First-principles data

When the band of the Si-O stretch of OH bonded to Si (the lower in wavenumber of 2 such; one mode per cell) at the reacting site before the step O-H* + O-Hf(C5H5)(NMe2)2* → (O)2Hf(C5H5)(NMe2)* + HNMe2 (earlier: HfCp(NMe2)3 binds at O-H and loses NMe2 as HNMe2) on amorphous SiO₂ with 4.1 OH/nm² (1.5 nm² cell) is calculated with PBEsol (remark: one small patch, and a learned potential made the glass), the bond length averaged over the stretching bonds is 1.646 Å.
We ran rev-vdW-DF2 on the band of the O-H stretch of hydrogen-bonded OH bonded to Ga and In (one mode per cell) at the reacting site after the step O-SiH2(NEt2)* + H2O → O-SiH2(OH)* + HNEt2 (earlier: SiH2(NEt2)2 binds at O-H and loses NEt2 as HNEt2) on amorphous InGaZnO₄ with 6.9 OH/nm² (1.2 nm² cell) (remark: one small patch, and a learned potential made the glass; the product may have lower forms) and found that its bond length averaged over the stretching bonds is 1.004 Å.
We ran PBEsol on the band of the antisymmetric N-H stretch of hydrogen-bonded NH2 bonded to Hf and Si (mixed with the N-H stretch of weakly hydrogen-bonded NH2 bonded to Hf and Si; one mode per cell) at the reacting site after the step N-H* + HfI4 → N-HfI3* + HI on β-Si3N4(0001) with 6.0 NH2 and 6.0 NH per nm² (1.5 nm² cell) (remark: the product may have lower forms) and found that its bond length averaged over the stretching bonds is 1.030 Å.
When the band of the O-H stretch of OH bonded to Hf and Mo (one mode per cell) at the reacting site after the step O-H* + MoO2Cl2 → O-MoO2Cl* + HCl on amorphous HfO2 with 6.7 OH per nm² (1.2 nm² cell) is calculated with PBEsol (remark: one small patch, and a learned potential made the glass; the product may have lower forms), the bond length averaged over the stretching bonds is 0.979 Å.
When the band of the symmetric C-H stretch of CH3 bonded to Si (mixed with the symmetric C-H stretch of CH3 bonded to Ga; one mode per cell) at the reacting site after the step Ga(CH3)3(g) → Ga(CH3)2* + CH3* (at two bonded surface atoms (bare Si and bare Si)) on (110)-oriented silicon with hydrogen surface termination outside the reaction site (1.3 nm² cell) is calculated with rev-vdW-DF2 (remark: the product may have lower forms), the bond length averaged over the stretching bonds is 1.103 Å.
When the band of the antisymmetric W-F stretch of F bonded to Ru and W (one mode per cell) at the reacting site after the step WF5* → WF4* + F* (earlier: WF6 dissociates at its bond to F) on clean Ru(0001) (1.0 nm² cell) is calculated with rev-vdW-DF2 (remark: the product may have lower forms), the bond length averaged over the stretching bonds is 1.950 Å.
When the band of the Mo-O stretch of O bonded to Al and Mo (one mode per cell) at the reacting site before the step O-MoCl4* + H2O → O-MoCl3(OH)* + HCl (earlier: MoCl5 binds at O-H and loses Cl as HCl) on hydroxylated α-Al₂O₃(0001) with a bridging OH density of 15.3 nm⁻² (1.4 nm² cell) is calculated with r²SCAN+rVV10, the bond length averaged over the stretching bonds is 1.709 Å and the Cartesian interatomic force constant along the bond is 42.2 eV/Å².